Compound & Symmetry & experimental value & Theory & Computed band gap [eV] \\
\hline
Sb8Te9 & R-3m & - & r²SCAN+rVV10 & 0.00 \\
Hf$_{2}$BN & No. 63 & - & DFT (r2SCAN) & 0.00 \\
CdMgSi$_{2}$P$_{4}$ & No. 82 & - & r²SCANh & 2.19 \\
Cr$_{2}$Fe$_{5}$Li$_{5}$O$_{12}$ & No. 5 & - & r²SCAN+U & 1.19 \\
HfZr2N4 & Cmcm & - & hybrid DFT (HSE06) & 0.72 \\
InAgGeSe$_{4}$ & No. 82 & InAgGeSe4 (tetragonal): band gap 1.58 eV & hybrid DFT (HSE06) & 1.88 \\
calcite-type NiCO$_{3}$ & - & - & r²SCAN+U & 4.06 \\
Na$_{4}$SiO$_{4}$ & No. 2 & - & DD-RSH-CAM & 7.88 \\
Ag2CuCoO4 & P2/m & - & hybrid DFT (HSE06) & 1.41 \\
calcium hexafluorosilicate (CaSiF6) & Fm-3m, #225 & - & hybrid DFT (HSE06) & 9.72 \\
Al$_{2}$MgGeN$_{4}$ & No. 121 & - & hybrid DFT (HSE06) & 4.73 \\
In$_{3}$PtBa$_{2}$ & No. 8 & - & DFT-PBEsol & 0.00 \\